Q: What does r2SCAN give for a (010) slab of La₆AgIn₅ (slab thickness ca. 8 Å, Miller indices {110} in the underlying cubic lattice, Al substitution at the outermost In positions)?
A: The theoretical electronic band gap is 0.0 eV.

Q: What does r2SCAN+SOC give for the TaTi₂Si₃ (100) surface [P2/m] (slab thickness = 8.4 Å)?
A: The theoretical electronic band gap is 0.0 eV.

Q: What does HSE06 give for Sc₆ON₄ [C2/m]?
A: The theoretical electronic band gap is 0.0 eV.

Q: What does HSE06 give for ZnCuCr₄Se₈ [F4̄3m]?
A: The theoretical electronic band gap is 0.0 eV.

Q: What does PBEsol give for the Co₃Ag₃Cu (112̄0) surface [R3m] (slab thickness = 6.7 Å)?
A: The theoretical electronic band gap is 0.0 eV.

Task: estimate the HSE06 result for a (110) slab of ordered MgZr₀.₅Ti₀.₅ (~8 Å thick, outermost Mg replaced by Li).
Answer: theoretical electronic band gap 0.0 eV

Task: estimate the r2SCAN result for the HfNb₂Sn (010) surface [P2₁/m] (slab thickness = 5.4 Å).
Answer: theoretical electronic band gap 0.0 eV

Task: estimate the M06-2X result for Sr₃In₂As₄ [C2/m].
Answer: theoretical electronic band gap 2.9 eV